First-principles data

Task: estimate the ωB97M-V//ωB97X-D3(BJ) result for the gas-phase dissociation CrO⁻ → Cr + O⁻ (remark: not checked against measurements; unsure, as CCSD(T) disagrees; a ground state's spin is unsure).
Answer: dissociation energy at 0 K 3.91 eV

Q: What does rev-vdW-DF2 give for the reaction N2* → 2 N* on Ru(0001) precovered with 11.8 O per nm² (1.02 nm² cell) (remark: not checked against measurements)?
A: The ΔE_r (each adsorbed species calculated separately) is 0.76 eV.

Q: What does RPBE + transition-state theory with r²SCAN vibrations give for ZrAl (Cmcm) (0.2 at.% excess Al) (remark: the same calculation in r2SCAN missed its lab check on diffusion in compounds; a lower path may exist)?
A: The diffusion activation energy Q of Al along [100] for net transport, not tracer diffusion, at 300 °C is 2.34 eV, the log10 of the mass-transport (non-tracer) diffusion coefficient of Al along the a axis in cm²/s at 100 °C is -34.0, the log10 of the mass-transport (non-tracer) diffusion coefficient of Al along the a axis in cm²/s at 300 °C is -23.0 and the log10 of the mass-transport (non-tracer) diffusion coefficient of Al along the a axis in cm²/s at 400 °C is -19.9.

Q: What does PBEsol ΔSCF on r²SCAN+rVV10 geometries give for a Cl atom (in Cl2Si; bonded to Si) of reacted SiHCl3 (split into Cl2Si (on Ir), H (on Ir) and Cl (on Ir)) on bare Ir(111) surface (coverage 0.98 per nm²) (remark: not checked against measurements; other products may be lower)?
A: The BE(Cl 2p3/2) + Φ(adsorbate-free surface) − BE(Cl 2p3/2, Cl bonded to Si in SiHCl3 gas) is -1.87 eV.

Task: estimate the PBEsol on r²SCAN geometries result for an extra Mg atom in fluorosilicate glass (SiOF) with 7% F (charge +2, mean over cells) (remark: not checked against measurements; the glass is a bond-switching model).
Answer: migration barrier over 10 Å from the lowest-energy site 1.13 eV

Task: estimate the optB88-vdW//rev-vdW-DF2 result for SiH2I_ad → SiHI_ad + H_ad on TiSi2(021) (C49 phase, Si termination, axes b > c > a) (remark: not checked against measurements).
Answer: ΔE_r (each adsorbed species calculated separately) -0.16 eV

Task: estimate the r²SCAN+rVV10 result for the reaction O-MoOCl3* + H → O-MoOCl2* + HCl (ligand's removal by a hydrogen atom; following O-H* + MoOCl4 → O-MoOCl3* + HCl; the grafted Mo is bonded to one O of the surface) on α-cristobalite SiO2(101) with 4.9 Q3 silanols (single Si-OH) per nm² (1.63 nm² cell) (remark: not checked against measurements).
Answer: E_rxn (separated products vs. separated reactants) -2.14 eV

Task: estimate the ωB97M-V/C-PCM//B3LYP-D4 result for the reaction Si(OH)2(CH3)(NHSiH3) + H2O → Si(OH)3(CH3) + SiH3(NH2) in aqueous solution (undissociated molecules at 1 mol/L in pure water, no explicit solvent) (remark: checked against only a few measurements).
Answer: reaction free energy at 25 °C -41.1 kJ/mol

Q: What does a collision-limit estimate on ωB97M-V//PBE0-D3(BJ) with Lindemann falloff give for the gas-phase reaction CoI2 → CoI + I (remark: not checked against measurements; unsure, as CCSD(T) disagrees; spin-orbit coupling is treated only roughly)?
A: The log₁₀ k_ub (s⁻¹), upper bound at T = 300 °C and p(N2) = 100 Pa is -12.9.

Q: What does DFT (PBEsol) give for the band of the rock of GeH3 bonded to Ge (4 modes per cell) at the reacting site after the step Ge2H6(g) → GeH3* + GeH3* (at neighbouring atoms of two dimers in one row (bare Ge and bare Ge)) on H/Si(001)-(2×1) (fully covered apart from the reacting sites) (2.4 nm² cell) (remark: not checked against measurements; the product may have lower forms)?
A: The IR band intensity per simulation cell (electric field along the surface normal) is 1.4 km/mol.

Task: estimate the r²SCAN+rVV10 result for F-substituted α-MoO3(010) (initially bare, 10.8 O replaced per nm², 2 F per replaced O) (1.29 nm² cell) (remark: a rebuilt layer, which a real surface needn't reach; from a provisional projection; the slab may be too thin).
Answer: mean ICOHP of the intact Mo–O back bonds before modification, for surface Mo bonded to 2 F of the added atoms -5.96 eV and avg. ICOHP (Mo–O back bonds, intact), after modification, surface Mo bound to 2 added F -6.12 eV

Task: estimate the ωB97M-V//PBE0-D3(BJ) result for the gas-phase reaction [MoCl4]2 → 2 MoCl4 (remark: not checked against measurements; a ground state's spin is unsure).
Answer: dissociation enthalpy (T = 298 K) 48.9 kJ/mol, Gibbs free energy of reaction at 298 K and 1 bar -2 kJ/mol, Gibbs free energy of reaction at 500 K and 1 bar -37 kJ/mol and Gibbs free energy of reaction at 700 K and 1 bar -71 kJ/mol

Q: What does DFT (r2SCAN) give for Ru substituting for Co at the Σ11 (113)[1-10] symmetric tilt grain boundary in fluorite CoSi2 (substituting on the most compressed Co site, one solute atom per 0.94 nm²) (remark: not checked against measurements)?
A: The energy change on moving the solute from a substitutional site in bulk CoSi2 to the segregation site is -0.18 eV.

Q: What does ωB97M-V//ωB97X-D3(BJ) give for the bimolecular oxidative-addition reaction between PtCl2(CO)2(g) and H2(g) producing PtH2Cl2(CO)2(g)?
A: The Eckart tunneling correction factor for the highest transition state at 100 °C is 1.2, the Eckart tunneling correction factor for the highest transition state at 200 °C is 1.1, the Eckart tunneling correction factor for the highest transition state at 300 °C is 1.1 and the Eckart tunneling correction factor for the highest transition state at 400 °C is 1.1.

Task: estimate the ωB97M-V/SMD//B3LYP-D4 result for the aqueous cleavage of the Si-N bond of Si(OH)3-NH2 (a cluster model of silicon nitride) by water (helped by acetic acid) (3 further explicit waters, etchant at 1 mol/L, an alternative to the lowest path found, associative path) (remark: this method missed its lab check; ωB97M-V's Si-N barriers are far below those from measured etch rates).
Answer: Gibbs free energy barrier at 25 °C (largest rise from the reactants or any preceding minimum) 19.2 kJ/mol

Q: What does r²SCAN+rVV10 give for a 5-atom Ta cluster on Cu(100) (unreacted with the surface) (remark: this method missed its lab check)?
A: The energy of the heaped or upright form less the flat-lying form is -0.34 eV.

Task: estimate the r²SCAN-D4//ωB97X-D3(BJ) result for the gas-phase dissociative ionization e⁻ + Ir(NH2)2 → Ir(NH2) + NH2⁺ + 2 e⁻ (remark: not checked against measurements).
Answer: thermodynamic threshold (T = 0 K) 14.76 eV

Task: estimate the PBEsol + transition-state theory with r²SCAN vibrations result for palladium silicide (P-62m, No. 189) (0.2 at.% excess Si) (remark: the same calculation in r2SCAN missed its lab check on diffusion in compounds; a lower path may exist; the crystal distorts easily, so it may depend on the cell).
Answer: activation energy for net-transport (non-tracer) diffusion of whole formula units in the basal plane at 300 °C 2.56 eV

Q: What does r²SCAN+rVV10//rev-vdW-DF2 give for surface-bound Ir(CO)2 on IrSi (011) in the b < a < c axis setting, Si-terminated (remark: the same calculation in rev-vdW-DF2 missed its lab check)?
A: The formation energy relative to Ir(s), CH4(g), H2O(g) and H2(g) is 2.47 eV.

Q: What does r²SCAN+rVV10 give for a coherent epitaxial Os film on Al(110) (remark: this method missed its lab check on wetting; the first layer mixes with or tears the substrate; a form with a torn or sheared substrate is lower)?
A: The formation energy per atom of monolayer 3 relative to the unstrained bulk metal is 0.48 eV and the energy to add 2 monolayers together from the unstrained bulk metal, per cell with one atom in each is 1.44 eV.

Q: What does PBE0-D3(BJ)//ωB97X-D3(BJ) give for the gas-phase electron-impact dissociative ionization SeS + e⁻ → Se⁺ + S + 2e⁻ (remark: not checked against measurements)?
A: The thermodynamic threshold (T = 0 K) is 13.71 eV.

Task: estimate the rev-vdW-DF2 result for Al(CH3)F2 on the Al/Ni-terminated (110) surface of NiAl (remark: this method missed its lab check on binding energies).
Answer: ΔG_ads (harmonic approximation, 200 °C, 10 Pa) -0.40 eV, ΔG_ads (harmonic approximation, 300 °C, 10 Pa) -0.13 eV and ΔG_ads (harmonic approximation, 400 °C, 10 Pa) 0.14 eV

Q: What does r²SCAN+rVV10 give for CF4 on the bare In2O3(111) surface, bixbyite structure (coverage 0.56 per nm², intact)?
A: The surface deformation energy is 0.00 eV, the molecular deformation energy on adsorption is 0.01 eV, the E_int between the deformed adsorbate and surface is -0.38 eV, the nonlocal dispersion contribution to the adsorption energy is -0.22 eV, the ΔZPE_ads is 0.01 eV and the maximum adsorbate vibrational wavenumber (harmonic approximation) is 1280 cm^-1.

Task: estimate the scalar-relativistic LDA result for an isolated pair of neutral Ru and Pt atoms (lowest electronic state found, relative to the separate atoms) (remark: not checked against measurements; lacks spin-orbit coupling, which matters here).
Answer: two-body interaction energy at 1.8 Å separation -1.122 eV, two-body interaction energy at 2 Å separation -4.483 eV and two-body interaction energy at 2.2 Å separation -5.334 eV

Q: What does DFT (r2SCAN) give for polar orthorhombic Hf0.5Zr0.5O2 whose cation sites are 3.12% Y and 3.12% Ga, with 1.56% of the O sites vacant to compensate (stress-free, one quasi-random Hf15Zr15YGaO63 cell) (remark: not checked against measurements)?
A: The one third of the trace of the optical dielectric tensor is 4.81.

Task: estimate the r²SCAN on HSE06 geometries result for the (V_N + H_i) complex in wurtzite aluminum nitride (charge +1, spin 1/2, about C1 symmetry, nucleus: H with 2 Al at 1.76 to 1.79 Å, part of the defect, 2.47 Å from the atom with the most spin) (remark: this charge is never the stable one).
Answer: ¹H isotropic hyperfine coupling constant 147 MHz, ¹H dipolar hyperfine coupling T (A∥ = a_iso + 2T) 9.35 MHz and atomic spin population (Voronoi partitioning) 0.194 electrons

Q: What does harmonic transition-state theory on r²SCAN+rVV10//rev-vdW-DF2 give for CuH_ads → Cu_ads + H_ads on θ-CuAl2(001), Al-terminated (remark: the same calculation in rev-vdW-DF2 missed its lab check on barriers; the surface itself rearranges; a lower minimum than the products' lies just after the saddle)?
A: The log10 of the reverse rate coefficient in s⁻¹ per surface site at 300 °C, for unit coverages of the reacting species is 13.1.

Q: What does transition-state theory on optB88-vdW//r²SCAN+rVV10 give for the reaction BuPO3H2 → O2P(OH)Bu* + H* (by O-H scission, on the surface's metal atoms; BuPO3H2 = butylphosphonic acid) on bare cubic TaN(100), distorted (1.54 nm² cell, gas at 10 Pa) (remark: r2SCAN+rVV10 missed its lab check on sticking probabilities; a structure isn't fully relaxed; its electronic state is in doubt; the adsorbed molecule has all but reacted; the ideal slab's distortion is peculiar to this cell; with estimated vibrations)?
A: The base-10 logarithm of the per-site net rate in s⁻¹ at 150 °C, assuming no competing reactions is 4.2, the base-10 logarithm of the per-site net rate in s⁻¹ at 250 °C, assuming no competing reactions is 4.3, the base-10 logarithm of the per-site net rate in s⁻¹ at 350 °C, assuming no competing reactions is 4.3 and the base-10 logarithm of the per-site net rate in s⁻¹ at 450 °C, assuming no competing reactions is 4.2.

Task: estimate the B2GP-PLYP-D3(BJ)//ωB97X-D3(BJ) result for gaseous CrOF4 (name: tetrafluorooxochromium) (remark: not checked against measurements; the double hybrid and the other functionals disagree; spin-contaminated).
Answer: ionisation energy (vertical) 16.90 eV

Task: estimate the PBE0-D3(BJ)//ωB97X-D3(BJ) result for the gas-phase DEA reaction WO2Br2 + e⁻ → WO2Br⁻ + Br (remark: not checked against measurements).
Answer: thermodynamic threshold (T = 0 K) 1.56 eV

Q: What does HSE06-D3(BJ)//r²SCAN+rVV10 give for the reaction O-H* + Ru(PhEt)(Et-chd) → O-Ru(PhEt)(Et-chd·H)* (Ru(PhEt)(Et-chd) = (1-ethyl-1,4-cyclohexadiene)(ethylbenzene)ruthenium) on amorphous TiO2 with 4.1 OH/nm² (1.46 nm² cell) (remark: r2SCAN+rVV10 missed its lab check on barriers; a higher saddle may lie on the way; a lower path may exist; crowded by its periodic images; one patch of a glass that a learned potential made; the saddle covers only part of the step)?
A: The energy barrier with respect to the adsorbed state is 0.80 eV.

Task: estimate the DFT (r2SCAN) result for an O atom (bonded to 2 In, 1 Ga and 1 Zn; 3.04 Å from the defect) at interstitial H (charge -1; as H on metal; nearest metals Zn at 1.8 Å, In at 1.9 Å, Zn at 3.0 Å, Zn at 3.1 Å and In at 3.2 Å) in amorphous In-Ga-Zn oxide (In:Ga:Zn = 4:2:3) (remark: not checked against measurements; a learned potential made the glass; usually not the lowest form at this charge; without the cell's charged background, about 0.2 eV higher per unit of positive charge; with the core hole its sign may differ).
Answer: initial-state O 1s core-level binding energy shift relative to the O average in the defect-free film 0.23 eV and O 1s BE shift (initial state only, same atom, defective minus pristine) -0.23 eV